First-principles data

| Compound | System | Method | Remark | Ga 1s XPS binding energy shift (initial-state approximation) referenced to the mean of all Ga sites in the defect-free film [eV] | Ga 1s binding energy shift without final-state effects, relative to the same atom in the absence of the defect [eV] |
|---|---|---|---|---|---|
| amorphous InGaZnO₄ cooled from the melt at 3 K/ps | Ga atom (bonded to 5 O; 2.74 Å from the defect) at interstitial H (charge +1; as a hydroxyl; nearest metals In at 2.3 Å, Zn at 2.4 Å, Zn at 2.4 Å, Ga at 2.7 Å and In at 2.8 Å) | r2SCAN meta-GGA | not checked against measurements; a learned potential made the glass; includes a lasting rearrangement of the glass; without the cell's charged background, about 0.2 eV higher per unit of positive charge; with the core hole its sign may differ | 0.16 | 0.07 |
| amorphous form of Ga₂O₃ | Ga atom (bonded to 5 O; 2.16 Å from the defect) at an O vacancy (charge +2; the missing O was bonded to 3 Ga; nearest metals Ga at 2.2 Å, Ga at 2.3 Å, Ga at 2.7 Å, Ga at 3.3 Å and Ga at 3.8 Å) | r2SCAN meta-GGA | not checked against measurements; a learned potential made the glass; without the cell's charged background, about 0.2 eV higher per unit of positive charge; with the core hole its sign may differ | 0.45 | 0.63 |
| a-InGaZnO (In:Ga:Zn = 1:3:2) | Ga atom (bonded to 4 O; 3.79 Å from the defect) at an O vacancy (charge +2; the missing O was bonded to 2 In and 1 Zn; nearest metals In at 2.2 Å, In at 2.5 Å, Zn at 2.7 Å, Ga at 3.4 Å and Ga at 3.5 Å) | r2SCAN meta-GGA | not checked against measurements; a learned potential made the glass; includes a lasting rearrangement of the glass; without the cell's charged background, about 0.2 eV higher per unit of positive charge; with the core hole its sign may differ | -0.03 | 0.22 |